Calculated properties

tetragonal MgGeSe₂ (space group P4/mmm, no. 123) by r²SCAN → shear modulus (Hill average) 45.15 GPa, Young's modulus (Hill average) 109.9 GPa, elastic constant C11 123.8 GPa, elastic constant C12 47.61 GPa, elastic constant C13 21.70 GPa, elastic constant C33 153.3 GPa
hexagonal Ru₇Co (space group P6̄m2, no. 187) by MACE-MPA-0 (machine-learned potential) → shear modulus (Hill average) 192.1 GPa, Young's modulus (Hill average) 480.7 GPa, elastic constant C11 619.6 GPa, elastic constant C12 186.0 GPa, elastic constant C13 176.5 GPa, elastic constant C33 579.3 GPa
Hg2SnGeP4 (space group I-4) by r²SCAN → shear modulus (Hill average) 36.35 GPa, Young's modulus (Hill average) 92.96 GPa, elastic constant C11 102.2 GPa, elastic constant C12 52.71 GPa, elastic constant C13 55.23 GPa
orthorhombic MnFeCo₃Ni₃ (space group Cccm, no. 66) by SevenNet-l3i5 (machine-learned potential) → shear modulus (Hill average) 90.45 GPa, Young's modulus (Hill average) 234.8 GPa, highest zone-centre vibration of the computed cell 309.0 cm⁻¹, energy relative to the C2/m order -15.53 meV/atom, Poisson's ratio (Hill average) 0.298, longitudinal speed of sound in a polycrystal 5.967 km/s